Simulation summary

anti-PbCl2-type cesium selenide was studied in r²SCAN, where its calculated Kane energy parameter of the lowest vertical band-to-band transition equals 0.00 eV. Within r²SCAN, KScGe₂O₆ in No. 15 is found to have a calculated Kane energy parameter of the lowest vertical band-to-band transition of 0.40 eV. Ca₂V₃O₈ in No. 12 (gap: HSE06, wavelength: 589, thickness: 50) was studied in r²SCAN+U, where its calculated Kane energy parameter of the lowest vertical band-to-band transition equals 0.00 eV. Within r²SCAN, Cu₂BeSiTe₄ in No. 82 is found to have a calculated Kane energy parameter of the lowest vertical band-to-band transition of 1.74 eV. Within r²SCAN, ordered CuGa₀.₅Al₀.₅Se₂ in No. 82 is found to have a calculated Kane energy parameter of the lowest vertical band-to-band transition of 1.95 eV. Within r²SCAN, CaFe2O4-type strontium yttrium oxide is found to have a calculated Kane energy parameter of the lowest vertical band-to-band transition of 0.00 eV. Cu2ZnGeTe2S2 in P21212 was studied in r²SCAN+rVV10, where its calculated Kane energy parameter of the lowest vertical band-to-band transition equals 0.96 eV. Cd₃Te₂S in No. 9 was studied in r²SCAN, where its calculated Kane energy parameter of the lowest vertical band-to-band transition equals 3.31 eV. Within r²SCAN+rVV10, MgHg2Cd2Te5 in I-4m2 is found to have a calculated Kane energy parameter of the lowest vertical band-to-band transition of 6.22 eV. Within r²SCAN+U, delafossite CuFeO2 in R-3m is found to have a calculated Kane energy parameter of the lowest vertical band-to-band transition of 0.30 eV, a calculated offset of the absorption edge above Eg of 0.23 eV, a birefringence at 589 nm of 0.281 and an optical constant n at 589 nm of 2.88. Within r²SCAN, Ba₂SeO₅ in No. 107 is found to have a calculated Kane energy parameter of the lowest vertical band-to-band transition of 0.00 eV. BiCuP₂Te₆ in No. 148 (gap: HSE06, wavelength: 589, thickness: 500) was studied in r²SCAN+rVV10, where its calculated Kane energy parameter of the lowest vertical band-to-band transition equals 0.00 eV.